Computed values

Ba₄Pd₃Ga (Pmm2) by DFT (r2SCAN) → ΔH_f -0.54 eV per atom
Zn₂Al₅ (C2/c) by DFT (r2SCAN) → Fermi-level density of states 0.36 per eV per atom
ZnC (P6₃/mmc) by r2SCAN+rVV10 → mean atoms-in-molecules (AIM) basin volume for Zn 17.0 Å^3, mean atoms-in-molecules (AIM) basin volume for C 9.3 Å^3
1T-tantalum carbosulfide by r2SCAN+rVV10 → imaginary part of the interband dielectric function at 3 eV 11, imaginary part of the interband dielectric function at 5 eV 12
TiVWAl (F4̄3m) by DFT (r2SCAN) → magnetic moment at the Ti site -0.65 μB, magnetic moment at the V site 1.24 μB, magnetic moment at the W site -0.32 μB
Li₂TcF₆ (P4₂/mnm) by DFT (r2SCAN) → volume per atom 10.9 Å³ per atom
Y₆PtCu₅ (Cmmm) by DFT (r2SCAN) → mean net atomic charge of Y from Bader analysis 1.55 e, mean net atomic charge of Pt from Bader analysis -2.27 e, mean net atomic charge of Cu from Bader analysis -1.41 e
CaLaMgZn (F4̄3m) by DFT (r2SCAN) → volume per atom 28.2 Å³ per atom
Li₃PaNp₂Te₆ (C2/m) by r2SCAN+rVV10 → 5s orbital population per Te atom (occupied states) 1.7, DOS-weighted average of E − E_F over occupied Te 5s states -11.73 eV, 5p orbital population per Te atom (occupied states) 4.6, DOS-weighted average of E − E_F over occupied Te 5p states -3.38 eV
FeRh4AgGa2 (P4/mmm) by DFT (r2SCAN) → imaginary part of the interband dielectric function at 3 eV 16, imaginary part of the interband dielectric function at 5 eV 7.0
CaMoSiO5 (C2/c) by r2SCAN+U → stiffness coefficient c44 45.4 GPa, stiffness coefficient c55 95.4 GPa, stiffness coefficient c66 27.7 GPa, stiffness coefficient c15 41.9 GPa, stiffness coefficient c25 11.2 GPa, stiffness coefficient c35 -19.5 GPa
Cs₂CrBr₂Cl₂ (Cmce) by r2SCAN+U+rVV10 → shortest Cr–Cl bond length 2.40 angstrom, shortest Cr–Br bond length 2.59 angstrom, shortest Cs–Cl bond length 3.51 angstrom
LaFeRhP2 (I-4m2) by DFT (r2SCAN) → La 5d partial density of states at the Fermi level per eV per La atom 0.71, La 4f partial density of states at the Fermi level per eV per La atom 0.12, Fe 3d partial density of states at the Fermi level per eV per Fe atom 1.22, Rh 4d partial density of states at the Fermi level per eV per Rh atom 0.69, P 3p partial density of states at the Fermi level per eV per P atom 0.31
RbPuBrCl₃ (C2/m) by r2SCAN+U → computed direct gap E_g^dir 1.85 eV, computed band-gap energy (incl. SOC) 1.64 eV
SrRh2Cu4 (I4/mmm) by DFT (r2SCAN) → μ_0M_s 0.13 T, spin polarization ratio at the Fermi level 4 %
YScTe₂ (R3m) by r2SCAN+rVV10 → worst-axis resistivity scaling figure of merit ρ_0 × λ 53.8 ×10⁻¹⁶ Ω m²
Hf₃Ti (Pmm2) by DFT (r2SCAN) → colour parameter L* 82, a* coordinate in CIELAB color space -3, CIE b* 3, chroma C* 4
Tl₃Cu₃Ta₂S₈ (C2) by r2SCAN+rVV10 → stiffness coefficient c46 -0.9 GPa
CaMn₂C₂ (Fddd) by DFT (r2SCAN) → volume per atom 12.1 Å³ per atom
La5In4Al (P4/mmm) by DFT (r2SCAN) → mean atoms-in-molecules (AIM) basin volume for La 26.2 Å^3, mean atoms-in-molecules (AIM) basin volume for In 35.2 Å^3, mean atoms-in-molecules (AIM) basin volume for Al 31.4 Å^3
V₃Se₄ (C2/m) by DFT (r2SCAN) → bulk modulus B_0 72 GPa
ZnSn3Sb4 (R3m) by r2SCAN+rVV10 → λ at the reflectance dip 670 nm, reflectance R(λ_dip) 38 %
MnAu4Bi (P4/mmm) by DFT (r2SCAN) → mean atoms-in-molecules (AIM) basin volume for Mn 11.2 Å^3, mean atoms-in-molecules (AIM) basin volume for Au 20.5 Å^3, mean atoms-in-molecules (AIM) basin volume for Bi 22.6 Å^3
RhPt₂Au (P4/mmm) by DFT (r2SCAN) → mean atomic spin moment of rhodium including its induced spin density 1.18 μB, mean atomic spin moment of platinum including its induced spin density 0.36 μB
CsK₂At₃ (P3̄m1) by r2SCAN+rVV10 → 5p orbital population per Cs atom (occupied states) 6.0, Cs 5p-band center vs. VBM (occupied states) -7.38 eV, 3p orbital population per K atom (occupied states) 6.0, K 3p-band center vs. VBM (occupied states) -12.64 eV, 6p orbital population per At atom (occupied states) 5.7, At 6p-band center vs. VBM (occupied states) -0.56 eV
CH₄FMgNa₃O₇P₂ (P2₁/m) by DFT (r2SCAN) → r2SCAN gap without SOC 5.78 eV
Rb3CmBr6 (P21/c) by r2SCAN+rVV10 → Cm–Br nearest-neighbor distance 2.85 angstrom, shortest Rb–Br bond length 3.31 angstrom
CsNBr (P3̄m1) by r2SCAN+rVV10 → ΔH_f -1.33 eV per atom
LaAu₆Al₃ (P1) by DFT (r2SCAN) → 3p orbital population per Al atom (occupied states) 2.4, DOS-weighted average of E − E_F over occupied Al 3p states -3.90 eV
Rb3KTl2H6 (P-3m1) by DFT (r2SCAN) → electron effective mass m* 0.41 m_e
KCuPuSeS₂ (P2₁/m) by r2SCAN+rVV10 → Fermi-level density of states 0.46 per eV per atom
NbWB2 (Amm2) by DFT (r2SCAN) → mean ε2 over 800–2500 nm (interband only, no Drude term) 34